Simulation summary

[r²SCAN with HSE06 band edges] zincblende aluminium arsenide, Sb incorporated on the Al sublattice, optimal growth conditions for doping, Sb at 0 eV and Al at -1.25 eV on a chemical-potential scale where the pure elements are 0 (remark: not checked against measurements): energy of formation for net charge +2 with the electron chemical potential at the VBM = -0.48 eV, energy of formation for net charge +1 with the electron chemical potential at the VBM = 0.41 eV, energy of formation for net charge 0 with the electron chemical potential at the VBM = 1.82 eV, energy of formation for net charge -1 with the electron chemical potential at the VBM = 3.98 eV, energy of formation for net charge -2 with the electron chemical potential at the VBM = 6.58 eV, defect formation energy E^f for a mid-gap Fermi level = 1.46 eV
[r²SCAN with HSE06 band edges] sinoite (disilicon dinitride oxide), interstitial Cl atom, at the chemical-potential limit giving the lowest formation energy, Δμ(Cl) = -1.38 eV (elemental reference) (remark: a lower state may be missing; not checked against measurements): energy of formation for net charge +1 with the electron chemical potential at the VBM = 2.67 eV, energy of formation for net charge 0 with the electron chemical potential at the VBM = 4.05 eV, energy of formation for net charge -1 with the electron chemical potential at the VBM = 6.07 eV, defect formation energy E^f for a mid-gap Fermi level = 2.76 eV
[r²SCAN with HSE06 band edges] wurtzite GaN (space group P63mc), interstitial Cr, in the growth that favours it most, with chemical potentials relative to the elements of -0.46 eV for Cr (remark: a lower state may be missing; not checked against measurements): energy of formation for net charge +2 with the electron chemical potential at the VBM = 1.87 eV, energy of formation for net charge +1 with the electron chemical potential at the VBM = 4.25 eV, energy of formation for net charge 0 with the electron chemical potential at the VBM = 7.14 eV
[r²SCAN with HSE06 band edges] hexagonal lanthanum(III) oxide (space group P-3m1), Si incorporated on the O sublattice, 2d site, 4 La + 3 O neighbors, d_avg = 2.60 Å, growth conditions minimizing its formation energy, μ_Si = -0.56 eV and μ_O = -5.42 eV relative to the elemental phases (remark: an unsure finite-size correction; not checked against measurements): energy of formation for net charge +6 with the electron chemical potential at the VBM = -16.45 eV, energy of formation for net charge +5 with the electron chemical potential at the VBM = -13.25 eV, defect formation energy E^f for a mid-gap Fermi level = -0.60 eV
[r²SCAN+rVV10 with HSE06 band edges + a hydrogenic model with r²SCAN's band mass] 2H-molybdenum(IV) sulfide (space group P63/mmc), interstitial Ag atom, at the chemical-potential limit giving the lowest formation energy, Δμ(Ag) = 0 eV (elemental reference) (remark: a lower state may be missing; not checked against measurements): energy of formation for net charge 0 with the electron chemical potential at the VBM = 2.43 eV
[r²SCAN+rVV10 with HSE06 band edges] indium(III) antimonide-I, interstitial Cr atom, at the chemical-potential limit giving the lowest formation energy, Δμ(Cr) = 0 eV (elemental reference) (remark: an unsure finite-size correction; a lower state may be missing; not checked against measurements): energy of formation for net charge +1 with the electron chemical potential at the VBM = 0.93 eV, defect formation energy E^f for a mid-gap Fermi level = 1.11 eV
[r²SCAN with HSE06 band edges] bixbyite yttrium(III) oxide, B incorporated on the O sublattice, optimal growth conditions for doping, B at -0.95 eV and O at -6.46 eV on a chemical-potential scale where the pure elements are 0 (remark: an unsure finite-size correction; not checked against measurements): energy of formation for net charge +5 with the electron chemical potential at the VBM = -13.09 eV, energy of formation for net charge +4 with the electron chemical potential at the VBM = -10.63 eV
[r²SCAN with HSE06 band edges] ZnInGaO4 (IGZO) (space group R3m), As incorporated on the O sublattice, Wyckoff 3a site with 1 Ga + 3 Zn neighbours, mean distance 1.98 Å, under the most favourable growth conditions, Δμ_As = 0 eV and Δμ_O = -2.57 eV relative to the elemental phases (remark: not checked against measurements): energy of formation for net charge +2 with the electron chemical potential at the VBM = -0.44 eV, energy of formation for net charge 0 with the electron chemical potential at the VBM = 3.46 eV, energy of formation for net charge -1 with the electron chemical potential at the VBM = 6.09 eV
[r²SCAN with HSE06 band edges] zircon-type ZrSiO4, Ga incorporated on the Zr sublattice, optimal growth conditions for doping, Ga at -3.57 eV and Zr at -9.29 eV on a chemical-potential scale where the pure elements are 0 (remark: not checked against measurements): energy of formation for net charge +1 with the electron chemical potential at the VBM = 3.09 eV, energy of formation for net charge -1 with the electron chemical potential at the VBM = 4.60 eV, energy of formation for net charge -2 with the electron chemical potential at the VBM = 10.74 eV, defect formation energy E^f for a mid-gap Fermi level = 1.37 eV
[r²SCAN with HSE06 band edges] cubic diamond (carbon), substitutional Ge, optimal growth conditions for doping, Ge at 0 eV and C at 0.12 eV on a chemical-potential scale where the pure elements are 0 (remark: not converged with the cell's size; not checked against measurements): energy of formation for net charge 0 with the electron chemical potential at the VBM = 6.94 eV, defect formation energy E^f for a mid-gap Fermi level = 6.94 eV
[r²SCAN with HSE06 band edges] ferroelectric LiTaO3 (space group R3c), interstitial Cl, in the growth that favours it most, with chemical potentials relative to the elements of -1.2 eV for Cl (remark: a lower state may be missing; the guest may have taken a host atom's site; not checked against measurements): energy of formation for net charge +3 with the electron chemical potential at the VBM = -1.03 eV, energy of formation for net charge +2 with the electron chemical potential at the VBM = 0.85 eV, energy of formation for net charge +1 with the electron chemical potential at the VBM = 2.77 eV
[r²SCAN with HSE06 band edges] HfO2 (hafnium dioxide) (space group Pca21), interstitial Na atom, at the chemical-potential limit giving the lowest formation energy, Δμ(Na) = -0.05 eV (elemental reference) (remark: a lower state may be missing; not checked against measurements): energy of formation for net charge +1 with the electron chemical potential at the VBM = -0.57 eV, defect formation energy E^f for a mid-gap Fermi level = 2.47 eV
[r²SCAN with HSE06 band edges] tetragonal lead titanium oxide, Co incorporated on the Pb sublattice, optimal growth conditions for doping, Co at 0 eV and Pb at -0.26 eV on a chemical-potential scale where the pure elements are 0 (remark: not checked against measurements): energy of formation for net charge +1 with the electron chemical potential at the VBM = -0.27 eV, energy of formation for net charge 0 with the electron chemical potential at the VBM = 1.01 eV, energy of formation for net charge -1 with the electron chemical potential at the VBM = 3.37 eV, defect formation energy E^f for a mid-gap Fermi level = 1.01 eV
[r²SCAN+rVV10 with HSE06 band edges + a polaron self-interaction correction] zincblende indium(III) phosphide, K incorporated on the In sublattice, optimal growth conditions for doping, K at -0.86 eV and In at -0.34 eV on a chemical-potential scale where the pure elements are 0 (remark: not checked against measurements): energy of formation for net charge -1 with the electron chemical potential at the VBM = 4.14 eV, defect formation energy E^f for a mid-gap Fermi level = 3.43 eV
[r²SCAN with HSE06 band edges + a hydrogenic model with r²SCAN's band mass] cubic strontium titanium oxide, F incorporated on the O sublattice, optimal growth conditions for doping, F at -5.22 eV and O at -4.68 eV on a chemical-potential scale where the pure elements are 0 (remark: not checked against measurements): energy of formation for net charge 0 with the electron chemical potential at the VBM = 0.08 eV
[r²SCAN with HSE06 band edges] zincblende carborundum, Sn incorporated on the C sublattice, optimal growth conditions for doping, Sn at 0 eV and C at -0.59 eV on a chemical-potential scale where the pure elements are 0 (remark: not converged with the cell's size; not checked against measurements): energy of formation for net charge +2 with the electron chemical potential at the VBM = 6.05 eV, energy of formation for net charge +1 with the electron chemical potential at the VBM = 6.73 eV, energy of formation for net charge 0 with the electron chemical potential at the VBM = 7.84 eV, defect formation energy E^f for a mid-gap Fermi level = 7.84 eV